rev-vdW-DF2 predicts that an ordered monolayer of C6H6O (R-OH → RO* + ½ H2, R = phenyl) on bare Mo(110) (4.09 molecules per nm², 2 per cell) (remark: this kind of calculation missed its lab check; such tilts were far too large; a ring has leant over, and binds through its carbons) has an avg. tail tilt vs. surface normal of 50 degrees.
rev-vdW-DF2 gives an ordered monolayer of the alcohol C10H5F17O (R-OH → RO* + H*, R = 1H,1H,2H,2H-perfluorodecyl, H* on a surface anion) on bare tetragonal SrTiO3(001), TiO2-ended (Γ = 2.2 molecules nm⁻², 2/cell) (remark: this kind of calculation missed its lab check; such tilts were far too large) an avg. tail tilt vs. surface normal of 53 degrees.
rev-vdW-DF2 predicts that an ordered monolayer of the phosphonic acid C10H6F17O3P (R-PO(OH)2 → RPO3H* + ½ H2, R = 1H,1H,2H,2H-perfluorodecyl) on bare NiAl(110) (2.47 molecules per nm², 2 per cell) (remark: this kind of calculation missed its lab check; such tilts were far too large) has an avg. tail tilt vs. surface normal of 51 degrees.
rev-vdW-DF2 predicts that an ordered monolayer of the aminosilane C12H29NSi (O-H* + R-SiMe2(NMe2) → O-SiMe2R* + HNMe2, R = octyl) on hydroxylated wurtzite ZnO(0001), with 5.6 bridging OH per nm² (2.22 molecules per nm², 2 per cell) (remark: this kind of calculation missed its lab check; the polar slab has an unscreened field; such tilts were far too large) has an avg. tail tilt vs. surface normal of 58 degrees.
rev-vdW-DF2 gives an ordered monolayer of the amine C12H27N (R-NH2 → RNH2*, R = dodecyl) on bare (0001) surface of θ-TaN ending in an Ta layer (Γ = 5.38 molecules nm⁻², 2/cell) (remark: this kind of calculation missed its lab check; such tilts were far too large) an avg. tail tilt vs. surface normal of 26 degrees.
rev-vdW-DF2 predicts that an ordered monolayer of the phosphonic acid C18H39O3P (R-PO(OH)2 → RPO3H* + ½ H2, R = octadecyl) on clean ruthenium (0001) surface (Γ = 4.54 molecules nm⁻², 2/cell) (remark: this kind of calculation missed its lab check; such tilts were far too large) has an avg. tail tilt vs. surface normal of 40.5 degrees.
rev-vdW-DF2 predicts that an ordered monolayer of the alkene C12H7F17 (Ge-H* + R-CH=CH2 → Ge-CH2CH2R*, R = 1H,1H,2H,2H-perfluorodecyl) on H-terminated Ge(111) (one H per surface Ge atom) (Γ = 3.61 molecules nm⁻², 2/cell) (remark: this kind of calculation missed its lab check; such tilts were far too large) has an avg. tail tilt vs. surface normal of 32 degrees.
rev-vdW-DF2 predicts that an ordered monolayer of the amine C4H11N (R-NH2 → RNH2*, R = butyl) on clean RuAl(110) (Γ = 5.32 molecules nm⁻², 2/cell) (remark: this kind of calculation missed its lab check; r2SCAN+rVV10's magnetism here may be an artefact; such tilts were far too large) has an avg. tail tilt vs. surface normal of 11 degrees.
rev-vdW-DF2 predicts that an ordered monolayer of the silanetriol C12H12O3Si (O-H* + R-Si(OH)3 → O-Si(OH)2R* + H2O, R = biphenyl-4-yl) on 4H-SiC(0001), with one OH on each top Si atom (3.49 molecules per nm², 2 per cell) (remark: this kind of calculation missed its lab check; on the hexagonally stacked one of this polytype's two terraces; such tilts were far too large; the silanes aren't cross-linked) has an avg. tail tilt vs. surface normal of 38 degrees.
rev-vdW-DF2 gives an ordered monolayer of the carboxylic acid C8H8O2 (R-COOH → RCOO* + ½ H2, R = benzyl) on clean rhodium (111) surface (Γ = 4.02 molecules nm⁻², 2/cell) (remark: this kind of calculation missed its lab check; such tilts were far too large) an avg. tail tilt vs. surface normal of 66.5 degrees.
rev-vdW-DF2 predicts that an ordered monolayer of the phosphonic acid C7H9O3P (R-PO(OH)2 → RPO3H* + H*, R = benzyl, H* on a surface anion) on rutile SnO₂, clean (110) surface (Γ = 4.66 molecules nm⁻², 2/cell) (remark: this kind of calculation missed its lab check; sensitive to the slab's thickness; such tilts were far too large; not every molecule is bonded to the surface; a proton has passed between the heads, so the equation gives their average form) has an avg. tail tilt vs. surface normal of 14 degrees.
rev-vdW-DF2 gives an ordered monolayer of the phosphonic acid C10H6F17O3P (R-PO(OH)2 → RPO3H* + H*, R = 1H,1H,2H,2H-perfluorodecyl, H* on a surface anion) on clean GaN(101̄0) (Γ = 2.43 molecules nm⁻², 2/cell) (remark: this kind of calculation missed its lab check; such tilts were far too large; protons moved, so the layer isn't quite the equation's product) an avg. tail tilt vs. surface normal of 56.5 degrees.